When In2Si2O7 (C2/m) is calculated with GGA-PBEsol, the K_0 is 162 GPa.

When Li4Be4AsP3 (Imm2) is calculated with HSE12, the K_0 is 58 GPa.

When Rh2Ge (P-62m) is calculated with GGA-PBEsol, the K_0 is 225 GPa.

We ran PET-MAD-S 1.6 (machine-learned potential) on V3Ti (P4/nmm) and found that its K_0 is 113 GPa.

We ran GGA-PBEsol on ordered Rb0.5K0.5AuSe0.5S0.5 (Amm2) and found that its K_0 is 14 GPa.

When PbMgF6 (Fm-3m) is calculated with PET-MAD-S 1.6 (machine-learned potential), the K_0 is 79 GPa.

When BiBaSe3 (Imma) is calculated with optB88-vdW, the K_0 is 41 GPa.

We ran PET-OMAD-S (machine-learned potential) on Ag3ScMgCa (I4/mmm) and found that its K_0 is 56 GPa.